Crystal, Case, Theory, Remark, Result
uncovered (0001) face of cobalt, "O atom (in ClMoO2; bonded to Mo, and to Co of the surface) of the adsorbed product of the step MoO2Cl2 → MoO2Cl* + Cl*, adsorbed at a surface density of 1.19 × 10¹⁴ per cm²", r2SCAN ΔSCF on r2SCAN+rVV10 geometries, not checked against measurements; the product may have lower forms, "O 1s binding energy shift relative to O bonded to Mo in gas-phase MoO2Cl2 (work function of the adsorbate-free surface added) -3.36 eV; O 1s BE shift, initial-state part (adsorbate-free surface WF added, reference: O bonded to Mo in gas-phase MoO2Cl2) -0.35 eV; O 1s BE shift due to final-state effects, referenced to O bound to Mo in MoO2Cl2 vapor (WF of the adsorbate-free surface added to the BE) -3.01 eV"
uncovered (100) face of copper, "O atom (bonded to Mo, and to Cu of the surface) of intact adsorbed MoO2Cl2, adsorbed at a surface density of 0.99 × 10¹⁴ per cm²", PBEsol ΔSCF on r2SCAN+rVV10 geometries, "not checked against measurements; at best metastable, as a reacted form is lower", O 1s binding energy shift relative to O bonded to Mo in gas-phase MoO2Cl2 (work function of the adsorbate-free surface added) -3.23 eV